At the LAK on r²SCAN geometries level, a Ga atom (bonded to 4 O; 3.00 Å from the defect) at interstitial H (charge -1; as H on metal; nearest metals Ga at 1.6 Å, Ga at 2.3 Å, Ga at 2.6 Å, Ga at 3.0 Å and Ga at 3.2 Å) in non-crystalline Ga-Zn oxide of metal composition Ga:Zn = 5:1 (remark: such values missed their lab check; a learned potential made the glass; usually not the lowest form at this charge) shows a C_Q (e²qQ/h) of ⁷¹Ga of 16.7 MHz.

At the HSE06 on r²SCAN geometries level, a Ga atom (bonded to 4 O; 3.25 Å from the defect) at an O vacancy holding two H (charge 0; as two H on metals; the missing O was bonded to 3 Ga; nearest metals Ga at 1.9 Å, Ga at 1.9 Å, Ga at 2.1 Å, Ga at 3.1 Å and Ga at 3.6 Å) in non-crystalline In-Ga oxide of metal composition In:Ga = 1:5 (remark: such values missed their lab check; a learned potential made the glass) shows a C_Q (e²qQ/h) of ⁷¹Ga of -17.1 MHz.

According to r2SCAN, a Ga atom (bonded to 4 O; 3.52 Å from the defect) at an O vacancy (charge 0; the missing O was bonded to 2 Ga and 2 Zn; nearest metals Zn at 1.6 Å, Zn at 1.6 Å, Ga at 1.9 Å, Ga at 2.5 Å and Ga at 3.5 Å) in non-crystalline Ga-Zn oxide of metal composition Ga:Zn = 2:1 (remark: such values missed their lab check; a learned potential made the glass; the sign means little, as η is near 1) has a C_Q (e²qQ/h) of ⁷¹Ga of 11.7 MHz and an EFG asymmetry parameter η of 0.94.